{"compound": "amorphous indium gallium zinc oxide (In:Ga:Zn = 5:1:6 in atomic ratio) with interstitial oxygen", "system": "at a site where it rests at charge 0 as a peroxide ion, with O bonded to Zn at 2.00 Å, In at 2.18 Å, and O bonded to Zn at 2.05 Å, In at 2.20 Å, In at 2.34 Å, Fermi level at the conduction band minimum, against ½O2", "method": "DFT-HSE06", "remark": "a learned potential made the glass; not checked against measurements, and a related check on crystals missed; a single hole may be bound too weakly; one site in one model; includes a lasting rearrangement of the glass", "formation energy in charge state -1 [eV]": 0.54}
{"compound": "gas-phase DEA reaction SnHCl3 + e⁻ → SnHCl2 + Cl⁻", "method": "PBE0-D3(BJ)//ωB97X-D3(BJ)", "remark": "not checked against measurements", "thermochemical onset at 0 K [eV]": 0.16}
{"compound": "amorphous SiO2 with 4.1 OH per 100 Å² of surface", "system": "reaction O-H* + AlMe2(OiPr) → O-AlMe(OiPr)* + CH4 (AlMe2(OiPr) = isopropoxodimethylaluminium), at a gas pressure of 10 Pa, in a 1.45 nm² simulation cell", "method": "transition-state theory on rev-vdW-DF2//r2SCAN+rVV10", "remark": "this method missed its lab check on sticking probabilities; one patch of a glass that a learned potential made; the adsorbed and transition states count from slightly different forms of the surface; the slab has a lower form; with estimated vibrations", "common logarithm of the net per-site reaction rate in s⁻¹ at 150 °C, competition from other reactions ignored": 4.3, "common logarithm of the net per-site reaction rate in s⁻¹ at 250 °C, competition from other reactions ignored": 4.3, "common logarithm of the net per-site reaction rate in s⁻¹ at 350 °C, competition from other reactions ignored": 4.0, "common logarithm of the net per-site reaction rate in s⁻¹ at 450 °C, competition from other reactions ignored": 3.2}
{"compound": "fluorinated wurtzite ZnO(10-10), with 11.9 F per nm²", "system": "surface Zn atom (bonded to 3 F and O; 1.4 Å below the surface's top heavy atom; one of 4 alike)", "method": "r2SCAN ΔSCF on r2SCAN+rVV10 geometries", "remark": "its lab check passed, but had no case like this; the surface is metastable, as it has a lower form; its calibration, in a metal, may not carry over", "Zn 2p3/2 binding energy (referenced to the vacuum level, calibrated to one measured line) [eV]": 1028.73}
{"compound": "monoclinic HfO2", "system": "Va_O–Va_O, charge 0, on the O site with 4 Hf at 2.14 to 2.25 Å, atom: Hf with 5 O at 2.04 to 2.21 Å, 2.2 Å from the defect", "method": "DFT-r2SCAN", "remark": "the vacancy's electrons may be shared out unevenly", "QTAIM atomic charge of Hf in the ground state [e]": 1.85, "Bader charge difference Δq of Hf (defective minus pristine crystal) [e]": -0.80}
{"compound": "clean Mo(110) surface", "system": "surface Mo atom (bonded to H and 10 Mo; level with the adsorbate-free surface's top heavy atom) beside reacted AlHMe2 (split into CH3Al (on Mo), H (on Mo) and CH3 (on Mo)), coverage 0.89 × 10¹⁴ cm⁻²", "method": "RPBE ΔSCF on r2SCAN+rVV10 geometries", "remark": "its lab check passed, but had no case like this; other products may be lower", "binding energy E_b of the molybdenum 3d5/2 level with respect to the Fermi energy after calibration to one experimental line [eV]": 227.73, "XPS chemical shift of Mo 3d5/2 from the substrate component [eV]": -0.17}
{"compound": "Pt(MeCp)Me3 adsorbed on amorphous Al2O3 with 7.2 F per nm²", "system": "adsorbed without dissociation, 0.90/nm²", "method": "rev-vdW-DF2//r2SCAN+rVV10", "remark": "not checked against measurements; one small patch, and a learned potential made the glass; the surface is metastable, as it has a lower form", "adsorption energy, negative when adsorption is favourable [eV]": -1.03}
{"compound": "aqueous-phase reaction between HF and SiH2(OH)(PH2) forming SiH2F(OH) and PH3", "system": "1 molar in pure water, molecules treated as undissociated, explicit solvent omitted", "method": "ωB97M-V/C-PCM//B3LYP-D4", "remark": "checked against only a few measurements", "ΔG_rxn at 25 °C [kJ/mol]": -125.1}
{"compound": "ordered Hf0.5Zr0.5O2", "space_group": "Pc", "system": "Ta_Hf, ordered alloy, ground-state structure in each charge state", "method": "DD-r2SCAN", "remark": "the supercell may bias an open shell's anisotropy; not checked against measurements", "rate of change of the formation energy with equibiaxial tensile strain in (001), charge -1, Fermi level at the top of the valence band [meV/%]": -19, "rate of change of formation energy with axial tensile strain, stress applied along [100] only, charge -1, electron chemical potential at the valence band maximum [meV/%]": 28}
{"compound": "clean Si(001)-(2×1) under +3.0% biaxial strain", "system": "reaction SiH2Cl2(g) → SiHCl2* + H* (dissociative adsorption) at the two atoms of one dimer (bare Si and bare Si), 2.51 nm² surface cell", "method": "HSE06-D3(BJ)//r2SCAN+rVV10", "remark": "not checked against measurements", "adsorption energy of the reactant before it reacts (negative values mean binding) [eV]": -0.60, "E_rxn (product vs. separated reactants) [eV]": -2.54}
{"compound": "CH3C(CH3)CHC(CH3)CH3 adsorbed on the Ru (10-15) facet", "method": "RPBE//rev-vdW-DF2", "remark": "the same calculation in rev-vdW-DF2 missed its lab check", "E_f (vs. CH4(g), H2(g)) [eV]": 5.69}
{"compound": "FE PbTiO3 (tetragonal, P4mm, (001) orientation) contacted on both sides by VN(001) electrodes shorted together", "system": "17 cation planes thick, ending in TiO2, rock-salt VN strained to fit the film, abrupt single-domain model", "method": "PBEsol with a finer k-mesh on r2SCAN+rVV10 geometries", "remark": "the same calculation in r2SCAN+rVV10 missed its lab check; the electrode is strained by up to 5.3%; sensitive to the k-mesh; carriers spilled into the film in r2SCAN+rVV10, so barriers and fields reflect a pinned band edge, not the interface; includes any change in the interface's bonding", "electron barrier with polarization pointing away from the electrode minus that with it pointing toward the electrode [eV]": 0.71}
{"compound": "gaseous ZrF4(C2H4)", "system": "name: (ethylene)tetrafluorozirconium", "method": "binary-encounter-Bethe (BEB) theory on Hartree-Fock orbitals with an ωB97M-V threshold", "remark": "not checked against measurements; Hartree-Fock's electronic state may differ from DFT's", "total electron ionization (EI) cross-section maximum [Å²]": 11.3, "energy of the electron-impact ionisation cross-section maximum [eV]": 106}
{"compound": "gas-phase reaction NbO(NEt2)3 → NbO(NEt2)2 + NEt2", "method": "a collision-limit estimate on r2SCAN-D4//PBE0-D3(BJ)", "remark": "not checked against measurements", "upper limit of log10 k∞ (k∞ in s⁻¹) at 200 °C": -15.5, "upper limit of log10 k∞ (k∞ in s⁻¹) at 300 °C": -9.2, "upper limit of log10 k∞ (k∞ in s⁻¹) at 400 °C": -4.8}
{"compound": "short-circuited Ru(0001)/wurtzite AlN(0001)/Ru(0001) capacitor", "system": "8 cation planes thick, hcp Ru strained to fit the film, abrupt single-domain model", "method": "PBEsol on r2SCAN+rVV10 geometries", "remark": "the same calculation in r2SCAN+rVV10 missed its lab check; sensitive to the k-mesh; includes any change in the interface's bonding", "electron barrier with polarization pointing away from the electrode minus that with it pointing toward the electrode [eV]": -0.18}
{"compound": "bond scission in a free Ir(NH3) molecule yielding Ir and NH3", "method": "PBE0-D3(BJ)//ωB97X-D3(BJ)", "remark": "not checked against measurements", "bond cleavage energy at 0 K [eV]": 0.94}
{"compound": "substitutional chlorine impurity (Cl_O) in amorphous InGaZnO4", "system": "at an O site originally bonded to Ga at 1.93 Å, Zn at 1.95 Å, Ga at 1.97 Å", "method": "HSE06 (relaxed in HSE06)", "remark": "a learned potential made the glass; not checked against measurements; one site in one model", "energy of reaction of ½Cl2 with the oxygen vacancy of charge 0 to give a filled site of charge +1 (Fermi level at the bottom of the conduction band, negative if energetically favourable) [eV]": -2.50, "energy of reaction of ½Cl2 with the oxygen vacancy of charge +2 to give a filled site of charge +1 (Fermi level at the bottom of the conduction band, negative if energetically favourable) [eV]": -1.42}
{"compound": "isolated Ir adatom on W(110) under 1.5% biaxial compressive strain", "method": "r2SCAN+rVV10", "nearest-neighbour distance to W at the preferred adsorption site [Å]": 2.44, "height above the topmost atom of the clean surface at the most stable adsorption site [Å]": 1.85, "net Bader charge at the lowest-energy adsorption site [e]": -0.87, "adatom local spin magnetic moment, magnitude, by Hirshfeld analysis at the energetically most favourable site [μ_B]": 0.00}
{"compound": "decomposition of surface-bound Ti(CH2) to Ti* and CH2* on Al-terminated Al3Ti (110)", "method": "harmonic transition-state theory on r2SCAN+rVV10//rev-vdW-DF2", "remark": "the same calculation in rev-vdW-DF2 missed its lab check on barriers; the program warned about an electronic state", "log10 k_f(200 °C) in s⁻¹": 5.5, "log10 k_f(300 °C) in s⁻¹": 6.8, "log10 k_f(400 °C) in s⁻¹": 7.7, "log₁₀(k_−1/s⁻¹), reverse step, per site with θ = 1 for each reacting adsorbate, T = 300 °C": 11.4}
{"compound": "amorphous In-Ga-Zn oxide (In:Ga:Zn = 3:1:2)", "system": "13 O atoms (those within 4 Å of the defect) at interstitial H (charge -1; as H on metal; nearest metals In at 1.7 Å, Ga at 1.9 Å, Zn at 2.9 Å, Ga at 3.0 Å and Ga at 3.2 Å)", "method": "DFT-r2SCAN", "remark": "not checked against measurements; a learned potential made the glass; usually not the lowest form at this charge; without the cell's charged background, about 0.2 eV higher per unit of positive charge", "average initial-state O 1s core-level binding energy shift relative to the same atoms in the defect-free structure [eV]": -0.23}
{"compound": "Σ19 (116)[1-10] symmetric tilt grain boundary in fcc Al", "method": "DFT-PBEsol", "remark": "the same calculation in r2SCAN missed its lab check; a lower structure may exist", "γ_GB [J/m2]": 0.507}
{"compound": "elementary step cyclo[CH(O)CHCH2CHCHCH]* → cyclo[CCH(O)CHCH2CHCH]* + H* on the Ir(211) surface", "method": "harmonic transition-state theory on r2SCAN+rVV10//rev-vdW-DF2", "remark": "the same calculation in rev-vdW-DF2 missed its lab check on barriers", "log10 k_f(200 °C) in s⁻¹": 5.2, "log10 k_f(300 °C) in s⁻¹": 6.6, "log10 k_f(400 °C) in s⁻¹": 7.5, "log₁₀(k_−1/s⁻¹), reverse step, per site with θ = 1 for each reacting adsorbate, T = 300 °C": 4.5}
{"compound": "interstitial B at the metastable form of the coincidence interface of Al-terminated θ-CuAl2(001) with Ta-terminated WC-type TaN(0001)", "system": "one solute atom per 1.08 nm², matched at 3:15 surface cells, rotated by 15°, TaN strained by 0.1% and -3.7%", "method": "DFT-r2SCAN", "remark": "not checked against measurements; an idealized interface, with no sites tried inside the TaN; the clean interface may be only metastable; the fracture surfaces are metastable; the host has moments that may be an artifact; the conductor would break within itself first", "free-surface segregation energy from an interstitial site in bulk CuAl2 (negative if bound), solute on the TaN fracture surface [eV]": -0.96}
{"compound": "clean (100) surface of TiN", "system": "surface Ti atom (bonded to 5 N, and to 2 C of the adsorbate; 0.1 Å below the adsorbate-free surface's top heavy atom; one of 2 alike) beside intact adsorbed pyridine, coverage 0.86 × 10¹⁴ cm⁻²", "method": "r2SCAN ΔSCF on r2SCAN+rVV10 geometries", "remark": "its lab check passed, but had no case like this; its calibration, in a metal, may not carry over", "binding energy E_b of the titanium 2p3/2 level with respect to the Fermi energy after calibration to one experimental line [eV]": 454.86}